compound  space group  case  method  remark  result
orthorhombic InS  -  -  DFT (PBEsol)  -  bulk modulus B 33 GPa
Na$_2$H$_4$BO$_4$Cl  P4/nmm  Se atom occupying a Cl lattice site (Se$_\text{Cl}$), 1 out of 4  r²SCAN+D3(BJ)  -  cell spin magnetic moment 1 μB; largest atomic spin magnetic moment 0.476 μB
Y$_5$Bi$_4$Te  I4/m  neutral missing Bi atom (v$_\text{Bi}$), 30-atom host supercell, chemical potentials taken from the elemental phases  DFT (PBEsol)  -  formation energy E$_f$ 3.05 eV
Pt6Ni2Al  -  (001) film, about 8 Å thick (on the ordered crystal's own axes), with Ir for the outermost Pt  hybrid DFT (HSE06)  doubtful  net magnetic moment μ 0.57 μB/atom
Si$_4$C$_3$Ge  Pmc2$_1$  neutral Ge-on-Si antisite (Ge$_\text{Si}$) (next to 2 C), 32 atoms/cell  hybrid DFT (HSE06)  -  calculated largest energy gap near the Fermi level 1.253 eV; calculated energy gap between occupied and unoccupied states 1.253 eV
Sr2AuZn4Al3  P-4m2  neutral Sr vacancy, 40-atom cell, from the pure elements  MACE-MPA-0 (machine-learned potential)  -  formation energy E$_f$ 2.90 eV
Ca3AuIn3Ge2  P31m  neutral B interstitial, 27-atom cell  rev-vdW-DF2  -  DOS within ~0.4 eV of E$_F$ 0.332 states/eV per atom
RhAu4  I4/m  (101) surface, 10.2 Å film  HSEsol  doubtful  DOS within ~0.2 eV of E$_F$ 0.398 states/eV per atom
HfTiCu  P4/nmm  (001)-oriented surface, 10.6 Å thick layer  DFT (r2SCAN)  -  surface energy σ 2.65 J/m^2
ordered In$_{0.25}$Al$_{0.75}$As$_{0.75}$Sb$_{0.25}$  P3m1  (11$\bar{2}$0)-oriented surface, 4.2 Å thick layer  DFT (PBEsol)  -  ionization potential 5.52 eV
In$_3$Ga$_4$P$_4$As$_3$  R3m  neutral missing Ga atom (v$_\text{Ga}$) (next to 4 As), 42 atoms/cell  DFT (PBEsol)  doubtful: the moment doesn't fit the electron count, so bands are partly filled on this k-mesh  cell spin magnetic moment 0.555 μB; largest atomic spin magnetic moment 0.046 μB
SrCaMgPBi  Cmc21  -  PBEsol+D3  doubtful: it includes the strain energy of another functional's geometry  E$_{form}$ -1.01 eV/atom
A15 V$_3$Al  -  Re atom occupying an Al lattice site (Re$_\text{Al}$), 1 out of 8  SOGGA  doubtful: it includes the strain energy of another functional's geometry  substitution energy E$_{sub}$ -0.80 eV
Al$_3$N$_2$P  Cm  neutral missing P atom (v$_\text{P}$) (site 1 of 2), 36 atoms/cell  evGW0@r²SCAN  -  calculated largest energy gap near the Fermi level 1.025 eV; calculated energy gap between occupied and unoccupied states 1.025 eV
Pt4Ni3Ga  I4/mmm  (100) surface, 3.8 Å film  HSE12s  doubtful: the cells may be in different spin or electronic states, so their differences needn't come from the stated change  net magnetic moment μ 0.64 μB/atom
Na$_4$AgCl$_5$  R$\bar{3}$m  (11$\bar{2}$0)-oriented surface, 5.9 Å thick layer  DFT (r2SCAN)  doubtful: it includes the strain energy of another functional's geometry  surface energy σ 0.40 J/m^2
NbRhPtPd  I$\bar{4}$m2  Ir atom occupying a Rh lattice site (Ir$_\text{Rh}$), 11.1% Ir doping  DFT (r2SCAN)  -  lattice parameter a 3.951 Å; c lattice constant 7.775 Å; avg. dopant–NN distance (12 neighbors) 2.780 Å; change in average atomic volume 0.096 %
Zr4S7Se  P3m1  -  HSE06+D3(BJ)  -  calculated largest energy gap near the Fermi level 1.230 eV; calculated energy gap between occupied and unoccupied states 1.230 eV
YPtSn  P$\bar{6}$2m  (10$\bar{1}$0)-oriented surface, 19.3 Å thick layer  DFT (PBEsol)  -  DOS within ~0.2 eV of E$_F$ 0.462 states/eV per atom
MnIr3  Pm-3m  neutral Mn-on-Ir antisite, 32-atom cell  DFT (PBEsol)  doubtful  DOS within ~0.4 eV of E$_F$ 0.929 states/eV per atom; electron spin polarization in an energy window around E$_F$ 35.51 %; cell spin magnetic moment 14.27 μB; largest atomic spin magnetic moment 2.500 μB
La$_2$Zr$_2$O$_7$  Fd$\bar{3}$m  Eu atom occupying a La lattice site (Eu$_\text{La}$), 1 out of 8  DFT (r2SCAN)  -  cell spin magnetic moment 6 μB; largest atomic spin magnetic moment 6.067 μB
BaSb$_2$B$_2$O$_7$  R32  Ge atom occupying a Sb lattice site (Ge$_\text{Sb}$), 1 out of 8  hybrid DFT (HSE06)  doubtful  calculated largest energy gap near the Fermi level 2.002 eV
Mo$_4$C$_3$  R3m  (11$\bar{2}$0)-oriented surface, 6.0 Å thick layer  r²SCAN+SOC  doubtful: it includes the strain energy of another functional's geometry  surface energy σ 2.62 J/m^2
RhSbSe$_4$  C2/m  free-standing 2D crystal, 1L nanosheet  DFT (r2SCAN)  -  calculated direct gap E$_g$,dir 1.210 eV